DFT results

Task: estimate the DFT-r2SCAN result for amorphous Ni55Co34Au11 (remark: a learned potential made the glass).
Answer: mass density 10.55 g/cm^3, average number of nearest neighbors per atom 12.1, average distance between bonded atoms 2.526 Å and formation energy E_f 0.140 eV per atom

Q: What does r2SCAN+rVV10 give for amorphous Al0.33Ti0.3Hf0.26Ta0.11O1.89 (remark: a learned potential made the glass)?
A: The mass density is 5.910 g/cm^3, the elastic modulus is 135 GPa, the average cation CN is 5.54, the average distance between bonded atoms is 1.958 Å and the formation energy E_f is -3.34 eV per atom.

Q: What does r2SCAN+rVV10 give for amorphous Te0.36Ge0.34Si0.3 (remark: a learned potential made the glass)?
A: The mass density is 4.695 g/cm^3, the elastic modulus is 45.6 GPa, the average number of nearest neighbors per atom is 3.29, the average distance between bonded atoms is 2.523 Å and the formation energy E_f is 0.101 eV per atom.

Q: What does DFT-r2SCAN give for amorphous Al62Mg20Ti18 oxide (remark: a learned potential made the glass)?
A: The static k value is 10.9.

Task: estimate the r2SCAN with HSE06's shift result for amorphous Si0.4Al0.31Hf0.29O1.85 (remark: a learned potential made the glass).
Answer: computed Tauc gap energy ET 6.21 eV and refractive index at 633 nm 1.709

Task: estimate the DFT-r2SCAN result for amorphous hafnium silicon lanthanum oxynitride (Si/(Hf+Si+La) = 0.32, La/(Hf+Si+La) = 0.16, N/(N+O) = 0.2) (remark: a learned potential made the glass).
Answer: static k value 16.4

Q: What does r2SCAN+rVV10 give for amorphous Ta0.74Ge0.26O2.37 (remark: a learned potential made the glass)?
A: The mass density is 6.701 g/cm^3, the elastic modulus is 88.1 GPa, the average cation CN is 5.27, the average distance between bonded atoms is 1.911 Å and the formation energy E_f is -2.71 eV per atom.

Q: What does DFT-r2SCAN give for amorphous In0.45Zn0.39Ga0.1Ge0.06O1.33 (remark: a learned potential made the glass)?
A: The static k value is 14.6.

Task: estimate the r2SCAN with HSE06's shift result for amorphous Ta0.65Al0.35O2.15 (remark: a learned potential made the glass).
Answer: computed Tauc gap energy ET 4.73 eV and refractive index at 633 nm 1.994

Task: estimate the DFT-r2SCAN result for amorphous silicon yttrium oxynitride (Y/(Si+Y) = 0.22, N/(N+O) = 0.32) (remark: a learned potential made the glass).
Answer: energy of formation -2.427 eV per atom

Q: What does r2SCAN with HSE06's shift give for amorphous Te0.56Ge0.27Se0.17 (remark: a learned potential made the glass; this method failed a lab check: Tauc gap, between like materials)?
A: The computed Tauc gap energy ET is 0.721 eV.

Task: estimate the r2SCAN+rVV10 result for amorphous Si71Sr29 oxide (remark: a learned potential made the glass).
Answer: mass density 3.007 g/cm^3, elastic modulus 60.5 GPa, average cation CN 4.74, average distance between bonded atoms 2.013 Å and formation energy E_f -3.09 eV per atom

Task: estimate the r2SCAN with HSE06's shift result for amorphous Ti47La20Al18Nb15 oxide (remark: a learned potential made the glass).
Answer: computed Tauc gap energy ET 4.35 eV and refractive index at 633 nm 2.161

Q: What does DFT-r2SCAN give for amorphous Fe0.64Y0.2Co0.16 (remark: a learned potential made the glass)?
A: The mass density is 6.708 g/cm^3, the average number of nearest neighbors per atom is 12.1, the average distance between bonded atoms is 2.775 Å and the formation energy E_f is 0.0741 eV per atom.

Task: estimate the DFT-r2SCAN result for amorphous Si35Ge5Se60 (remark: a learned potential made the glass).
Answer: static k value 7.07

Q: What does DFT-r2SCAN give for amorphous aluminum silicon boron oxynitride (Si/(Al+Si+B) = 0.15, B/(Al+Si+B) = 0.05, N/(N+O) = 0.08) (remark: a learned potential made the glass)?
A: The static k value is 9.07.

Q: What does DFT-r2SCAN give for amorphous Si71Sr19La10 oxide (remark: a learned potential made the glass)?
A: The static k value is 7.96.

Q: What does r2SCAN+rVV10 give for amorphous Sb11Te49Se40 (remark: a learned potential made the glass)?
A: The mass density is 5.388 g/cm^3, the elastic modulus is 19.0 GPa, the average number of nearest neighbors per atom is 2.32, the average distance between bonded atoms is 2.687 Å and the formation energy E_f is 0.0382 eV per atom.

Task: estimate the r2SCAN+rVV10 result for amorphous As15Ge6S79 (remark: a learned potential made the glass).
Answer: mass density 2.511 g/cm^3, elastic modulus 12.1 GPa, average number of nearest neighbors per atom 2.27, average distance between bonded atoms 2.184 Å and formation energy E_f -0.0414 eV per atom

Q: What does r2SCAN with HSE06's shift give for amorphous Si-N (21 at.% N, balance Si, ρ = 2.382 g/cm³) (remark: a learned potential made the glass; this method failed a lab check: refractive index)?
A: The refractive index at 633 nm is 3.798.

Q: What does r2SCAN with HSE06's shift give for amorphous Nb0.79Ti0.21O2.4 (remark: a learned potential made the glass)?
A: The computed Tauc gap energy ET is 4.14 eV and the refractive index at 633 nm is 2.192.

Task: estimate the r2SCAN+rVV10 result for amorphous InZnOx (In:Zn = 91:9) (remark: a learned potential made the glass).
Answer: mass density 6.862 g/cm^3, elastic modulus 110 GPa, average cation CN 5.56, average distance between bonded atoms 2.153 Å and formation energy E_f -1.77 eV per atom

Q: What does r2SCAN+rVV10 give for amorphous Si41B36Zr23 oxide (remark: a learned potential made the glass)?
A: The mass density is 2.870 g/cm^3, the elastic modulus is 61.3 GPa, the average cation CN is 4.04, the average distance between bonded atoms is 1.695 Å and the formation energy E_f is -2.96 eV per atom.

Q: What does r2SCAN+rVV10 give for amorphous Ti0.8Sr0.13Ta0.07O1.9 (remark: a learned potential made the glass)?
A: The mass density is 4.367 g/cm^3, the elastic modulus is 109 GPa, the average cation CN is 5.96, the average distance between bonded atoms is 2.063 Å and the formation energy E_f is -3.32 eV per atom.